Simulation summary

| Compound | Symmetry | Method | Result |
|---|---|---|---|
| monoclinic Fe4Pt2Pd2Ni | C2/m | PET-OMat-S (machine-learned potential) | polycrystalline shear modulus in the Voigt-Reuss-Hill approximation 56.50 GPa; polycrystalline Young's modulus (Hill) 152.9 GPa; Poisson's ratio from the Hill-averaged bulk and shear moduli 0.353; longitudinal sound velocity vl (polycrystalline) 4.549 km s⁻¹; S-wave velocity of the polycrystalline material 2.168 km s⁻¹; Debye temperature from elastic wave velocities 304.3 K |
| hexagonal Au3Ag3Al2 | P-62m | SOGGA | density of states within about 0.4 eV of the Fermi energy 0.219 states/eV per atom |